Calculated properties

Crystal & Space group & System & Method & Remark & Result \\
\hline
alpha-quartz SiO$_{2}$ & P3$_{2}$21, #154 & Pd incorporated on the Si sublattice, M$_{tot}$ = 1 μ_B at q = -1, M$_{tot}$ = 0 μ_B at q = -2, metastable state at q = -1 & hybrid DFT (HSE06) & a lower state was found & mass-weighted displacement ΔQ between charge states -1 and -2 3.89 amu^½ Å; ΔR$_{max}$ between charge states -1 and -2 0.37 Å \\
gaseous Hdmpd & - & name: 2,4-dimethyl-1,3-pentadiene & ωB97X-D3(BJ) & - & shortest carbon–hydrogen bond length 1.093 Å; longest C-H bond 1.103 Å; smallest carbon-carbon bond distance 1.341 Å; max. bond length d(C-C) 1.511 Å \\
clean (0001) surface of ruthenium in comparison with amorphous TiO$_{2}$ bearing 4.1 OH per square nanometer & - & initial uptake of tetrakis(dimethylamido)titanium after the inhibitor (dimethylamino)trimethylsilane (100 Pa; a full layer wherever it stays), gas-phase precursor at a pressure of 10 Pa & transition-state theory on optB88-vdW//r²SCAN+rVV10 (no better than guessing on published processes) & r2SCAN+rVV10 missed its lab check on sticking probabilities; first steps on ideal surfaces, not a film's selectivity; one patch of a glass that a learned potential made; the limits are for a further step that takes 1 s or no time; this approach missed its lab check on selectivity; uptake on Ru(0001) may be too high; uptake on TiO2 is rough & lower bound on log10(r$_{uptake}$ on Ru(0001) / r$_{uptake}$ on TiO$_{2}$) at 150 °C 13.0; lower bound on log10(r$_{uptake}$ on Ru(0001) / r$_{uptake}$ on TiO$_{2}$) at 250 °C 10.6; lower bound on log10(r$_{uptake}$ on Ru(0001) / r$_{uptake}$ on TiO$_{2}$) at 350 °C 9.0; upper estimate of log10 of the uptake rate on Ru(0001) relative to TiO$_{2}$ at 150 °C 18.6; upper estimate of log10 of the uptake rate on Ru(0001) relative to TiO$_{2}$ at 250 °C 15.2; upper estimate of log10 of the uptake rate on Ru(0001) relative to TiO$_{2}$ at 350 °C 12.9 \\
amorphous HfO2 with 6.7 OH per nm² & - & MoO2Cl2 adsorbed on a full inhibitor layer of trimethoxy(propyl)silane (bound by Si(nPr)(OMe)3 + H* → SiC5H13O2* + CH4O; 2.5 per nm²), less one molecule per cell,, 1.19 nm² cell & ωB97M-V//r²SCAN+rVV10 & not checked against measurements; includes a rearrangement of the surface; one patch of a glass that a learned potential made & adsorption energy of the intact molecule, negative when bound -1.52 eV \\
Al(iPr-amd)(CH3) adsorbed on Cu(111) & - & iPr-amd: N,N'-diisopropylacetamidinate & optB88-vdW//rev-vdW-DF2 & the same calculation in rev-vdW-DF2 missed its lab check & formation energy referenced to solid Al and gas-phase CH$_{4}$, NH$_{3}$ and H$_{2}$ 4.39 eV \\
c-Si & - & Sc interstitial, charge 0, spin 3/2, about Td symmetry, nucleus: Si with 4 Si at 2.32 to 2.35 Å, 4.82 Å from the atom with the most spin, mean of 4 alike & hybrid DFT (HSE06) & the ground state is unsure; sensitive to the k-mesh; the isotropic part lacks core polarization & eigenvalue of A(²⁹Si) closest to zero -6.33 MHz; middle principal silicon-29 HFC value by magnitude -6.97 MHz; largest-magnitude principal value of the ²⁹Si hyperfine tensor -6.97 MHz \\
amorphous InGaZnO$_{4}$ (a-InGaZnO$_{4}$) & - & Zn atom (bonded to 4 O; 3.71 Å from the defect) at an O vacancy (charge +2; the missing O was bonded to 1 Ga and 2 Zn; nearest metals Zn at 1.9 Å, Ga at 2.1 Å, Zn at 2.6 Å, Zn at 2.8 Å and Zn at 3.3 Å) & LAK on r²SCAN geometries & such values missed their lab check; a learned potential made the glass & nuclear quadrupole coupling constant C_Q of ⁶⁷Zn 21.6 MHz \\
orthorhombic NiSi & Pnma, #62 & suspended (010)-oriented film, 0.67 nm in thickness,, 4 atomic planes, ordered array of 3.5 H adatoms per nm² on the upper surface & DFT (r2SCAN) & - & density of states at the Fermi energy per conductor atom 0.325 states/(eV atom) \\
a vacancy of As beside a vacancy of As in free-standing monolayer arsenene (buckled honeycomb) & - & - & hybrid DFT (HSE06) & such values missed their lab check & E(-1/-2) - E$_{VBM}$ 2.83 eV; E$_{CBM}$ - E(-1/-2) -0.55 eV; (-1/-2) charge transition level relative to the vacuum level -3.03 eV \\
wurtzite AlN(0001) capacitor with short-circuited Ir(110) electrodes & - & 8 cation layers thick, fcc Ir strained to match the film, abrupt interfaces, single domain & r²SCAN+rVV10 & not checked against measurements & minimum in-plane principal strain applied to the electrode to match the film (positive for tension) -1.3 %; maximum principal strain of the electrode matched to the film (tensile positive) 0.8 % \\
wurtzite GaN with 12.5% Li and 25% Hf on the cation sublattice & - & fully relaxed Ga$_{30}$Hf$_{12}$Li$_{6}$N$_{48}$ supercell, one special quasi-random structure & r²SCAN+rVV10 & not checked against measurements & ε$_{⊥}$(0) relative to c at fixed strain 10.58; clamped static relative permittivity along the c axis 16.83 \\
dissociation of adsorbed MoO$_{2}$I$_{2}$ into adsorbed MoO$_{2}$I and I on C-precovered Mo(110) (8.9 C atoms per nm²) & - & surface cell area 1.12 nm² & r²SCAN+rVV10//rev-vdW-DF2 & the same calculation in rev-vdW-DF2 missed its lab check on clean surfaces' barriers; the layer has a lower arrangement that the search missed; the surface itself rearranges; the layer rearranges into a higher form than its reference, and a lower one may exist; may include a further rebuilding of the surface; the top lies below the separated reactants or products & E$_{a}$,app (from the gas-phase reactant) -6.87 eV \\
gas-phase reaction AlHCl2 → AlCl2 + H & - & - & a collision-limit estimate on r²SCAN-D4//PBE0-D3(BJ) with Lindemann falloff & not checked against measurements & log₁₀ k$_{ub}$ (s⁻¹), upper bound at T = 300 °C and p(N$_{2}$) = 100 Pa -17.6 \\
tetragonal (P42/nmc) Hf0.5Zr0.5O2 with B on 6.25% of the cation sites and compensating vacancies on 1.56% of the O sites & - & stress-free, one quasi-random Hf15Zr15B2O63 cell & r²SCAN+rVV10 & the tetragonal cell is distorted, and is tetragonal only on average & crystal density 7.924 g/cm^3; effective polar phonon wavenumber 276 1/cm \\
rutile TiO2 with 1 La for Ti and 1 Sb for Ti in 8 formula units & - & lowest arrangement found, stress-free, space group C2 & DD-PBE0 on r²SCAN+rVV10 geometries & not checked against measurements; the rutile cell is partly reconstructed; functionals give different forms of the rutile cell & calculated bandgap 3.86 eV \\
amorphous indium gallium zinc oxide with an atomic ratio of In:Ga:Zn = 5:1:3 & - & O atom (bonded to 2 In and 2 Zn; 3.43 Å from the defect) at an O vacancy (charge +2; the missing O was bonded to 2 In and 1 Zn; nearest metals Zn at 2.2 Å, In at 2.3 Å, In at 2.7 Å, Zn at 3.2 Å and In at 3.3 Å) & HSE06 on r²SCAN geometries & such values missed their lab check; a learned potential made the glass; the sign means little, as η is near 1 & ¹⁷O C_Q -2.15 MHz \\
hexagonal Ru & P6$_{3}$/mmc, #194 & N interstitial, supercell, N$_{sites}$ = 96 & DFT (r2SCAN) & - & QTAIM atomic charge q(N) -1.09 e; nearest N–Ru separation 2.01 Å; coordination number of N 6; relaxation volume 8.1 Å^3; isotropic elastic dipole P$_{iso}$ 17.0 eV \\
an isolated pair of neutral Ti and Zr atoms & - & lowest electronic state found, head-on collision, by centre-of-mass energy & scalar-relativistic PBE0 & not checked against measurements & distance of closest approach at 1 eV 1.676 Å; distance of closest approach at 3 eV 1.604 Å; distance of closest approach at 10 eV 1.459 Å; distance of closest approach at 30 eV 1.273 Å; distance of closest approach at 100 eV 1.030 Å; distance of closest approach at 300 eV 0.805 Å \\
clean RuAl(110) & - & surface Ru atom (bonded to 6 Al and 4 Ru, and to N of the adsorbate; 0.2 Å above the adsorbate-free surface's top heavy atom) beside intact adsorbed MeNH2, coverage = 1.00/nm2 & r²SCAN ΔSCF on r²SCAN+rVV10 geometries & its lab check passed, but had no case like this & Ru 3d5/2 relative binding energy (substrate line set to zero) 0.24 eV; Ru 3d5/2 CLS in the initial-state approximation, relative to the substrate peak 0.37 eV; ΔBE_final(Ru 3d5/2) vs. substrate peak -0.13 eV \\
gaseous CrO2(NEtMe)2 & - & - & PBE0-D3(BJ) & - & r(Cr-O) between the central atom and the ligand 1.563 Å; r(Cr-N) between the central atom and the ligand 1.801 Å; intrinsic atomic orbital charge on the central Cr 1.39 e; central-atom Cr charge from Bader charge analysis 2.06 e \\
NbO(OH)2-NHNbO(OH)2 + HF2⁻ reaction in water (Nb–N cleavage, cluster model of an oxidized Nb nitride surface) & - & pathway with the entering group first bound to the metal, at 1 M etchant with 3 more explicit waters & B3LYP-D4/C-PCM & this method missed its lab check; the metal has fewer neighbors than in many solids, so may react far more easily than its film; the metal may hold too few waters; ωB97M-V's barriers on metals are below measured ones; forms with a further bridge, which can be much lower, were left out & ΔG at 25 °C from the lower to the upper of the two points defining the ωB97M-V barrier 21.3 kJ mol⁻¹ \\
wurtzite Al$_{0.67}$Sc$_{0.33}$N(0001) capacitor with short-circuited Pt(111) electrodes & - & 8 cation planes thick, ordered alloy with zigzag chains of the rarer cation, fcc Pt strained to fit the film, abrupt single-domain model, with 2/3 N added for each outermost cation at its top interface, polarized away from the top interface & RPBE on r²SCAN+rVV10 geometries & not checked against measurements; an electrode reconstructed & E$_{⊥}$ in the film (normal to the film plane, negative if opposing P) -1.1 MV/cm \\
gaseous TaCl & - & name: tantalum monochloride & ωB97X-D3(BJ) & a ground state's spin is unsure & stockholder (Hirshfeld) charge on Ta 0.16 e; stockholder (Hirshfeld) charge on Cl -0.16 e; Hirshfeld spin population on the Ta atom 1.95; Hirshfeld spin population on the Cl atom 0.05 \\
single Bi adatom on a freestanding 1T-HfSe$_{2}$ monolayer & - & - & hybrid DFT (HSE06) & not checked against measurements & ΔH$_{f}$ (neutral, Δμ_Bi = 0, bulk Bi reference) 2.15 eV \\